Simulation summary

Crystal; Symmetry; System; Method; Remark; Result
the reaction Co(iPr-amd)2* → Co(CH3CH(CH3)NC(CH3)NC(CH3)CH3)(iPr-amd)* + H* on Co/Si-terminated CoSi(100) precovered with 14.1 Si per nm²; -; 1.56 nm² cell, iPr-amd: N,N'-diisopropylacetamidinate; harmonic transition-state theory on rev-vdW-DF2; "this method missed its lab check on clean surfaces' barriers; the surface itself rearranges; DFT didn't follow the whole path; may be too fast, as any rise to the separated fragments isn't counted"; "log10 of the forward rate constant in s⁻¹ (200 °C) -1.2; log10 of the forward rate constant in s⁻¹ (300 °C) 0.9; log10 of the forward rate constant in s⁻¹ (400 °C) 2.5; log10 of the reaction probability per collision from the gas (300 °C) -0.4"
reaction Ir(MeCp)(cod)* → Ir(cyclo[C(CH2)CHCHCHCH])(cod)* + H* on Ir(111) precovered with 3.7 NH per nm²; -; 1.61 nm² cell, cod: 1,5-cyclooctadiene; RPBE//rev-vdW-DF2; "the layer has a lower arrangement that the search missed; the search may have missed a lower arrangement of the layer; the reactant is unbound in this method, so this means little"; activation barrier from the adsorbed reactant 1.63 eV
4H-carborundum; -; complex of a vacancy on the C sublattice and a P atom occupying a Si lattice site, kk configuration on the C and Si sublattices, M = 0 μ_B (q = +1) and 1 μ_B (q = 0), metastable structure at q = +1; DD-r2SCAN; -; "mass-weighted displacement ΔQ between the charge states (+1/0) 1.72 amu^½ Å; largest displacement of an atom between the charge states (+1/0) 0.19 Å"
bare Ru(0001); -; "C atom (in C14H18Ru; bonded to H and 2 C, and to Ru of the surface; C-C 1.44 Å, C-surface Ru 2.26 Å; one of 2 alike) of reacted Ru(EtCp)2 (rearranged), coverage 0.99 per nm²"; RPBE ΔSCF on r2SCAN+rVV10 geometries; "its lab check passed, but had no case like this; other products may be lower"; core-level C 1s binding energy (from the Fermi level, calibrated to one measured line) 284.14 eV
Sn substituting for Al at the Σ3 (111)[1-10] symmetric tilt grain boundary in CsCl-type IrAl; -; one solute atom per 0.62 nm²; RPBE; not checked against measurements; segregation energy from a substitutional site in bulk IrAl (negative if bound) (most stable site) -2.37 eV
near-surface diffusion of S away from the bulk in Al/Co-terminated CoAl(110); -; 1.5 S atoms/nm², from the most stable site 2.15–4.3 Å below the surface to the most stable surface site; BEEF-vdW on rescaled rev-vdW-DF2 geometries; "not checked against measurements; magnetic, but relaxed without spin; metastable, as a structure with a displaced host atom lies lower; the saddle leads to a state with a displaced host atom; not the effective barrier, as the route passes a lower minimum that would trap the atom"; energy of the saddle point relative to the starting site (without zero-point energy) 1.26 eV
Zn₇MgSe₈; F-43m; Sn atom occupying a Zn lattice site, ordered alloy, Wyckoff position 4b coordinated by 4 Se atoms at 2.47 Å on average, using elemental reservoirs; HSE06; not checked against measurements; "formation energy with Fermi level in mid gap 2.13 eV; most stable charge with Fermi level in mid gap 1 e; formation energy with Fermi level at valence band top (charge +2) -0.32 eV; formation energy with Fermi level at valence band top (charge +1) 0.88 eV; formation energy with Fermi level at valence band top (charge 0) 2.44 eV"
interstitial F in amorphous In-Zn oxide (In:Zn = 5:1); -; -; DD-PBE0; "a learned potential made the glass; not checked against measurements; a lower hop is often missed; one hop doesn't show how mobile it is"; standard deviation over sites of the lowest single-hop barrier (charge -1, F moves to another place) 0.47 eV
O vacancy transport along the (100) twin in m-HfO₂; -; charge state 0; DD-PBE0; "the same calculation in r2SCAN missed its lab check; not relaxed in its magnetic state"; segregation energy from the same defect in bulk HfO2 (negative if bound) 0.01 eV
wurtzite aluminium nitride; P6₃mc; complex of a vacancy on the N sublattice and a Ga atom occupying an Al lattice site, total magnetic moment 0 μB for q = +1 and 1 μB for q = 0; DD-r2SCAN; such barriers missed their lab check, and real ones can be far lower; Marcus capture barrier (electron capture at charge +1) 0.39 eV
alpha-cristobalite SiO₂ (101) surface, single silanol coverage 4.9 /nm²; -; "reaction O-SiHMe(OEt)* + O3 → O-SiH(OEt)(OOOMe)* (oxidant's insertion; following O-H* + SiHMe(OEt)2 → O-SiHMe(OEt)* + EtOH; the grafted Si is bonded to one O of the surface), 1.63 nm² supercell"; r2SCAN+rVV10; -; "length of the new Si-O bond in the product 1.67 Å; length of the new C-O bond in the product 1.43 Å"
amorphous mixed oxide of indium, gallium and zinc in the atomic proportions 1:2:1; -; "Ga atom (bonded to 5 O; 3.65 Å from the defect) at an O vacancy (charge +2; the missing O was bonded to 2 Ga and 1 Zn; nearest metals Zn at 2.1 Å, Ga at 2.3 Å, Ga at 2.9 Å, Ga at 3.0 Å and Zn at 3.7 Å)"; LAK on r2SCAN geometries; "such values missed their lab check; a learned potential made the glass"; quadrupole coupling C_Q of ⁷¹Ga 13.0 MHz